When Al3Ga3S6TeSe2 (Cm) (+3% biaxial strain parallel to (001), zero out-of-plane strain) is calculated with BLYP+D3(BJ), the electron effective mass is 0.30 electron masses.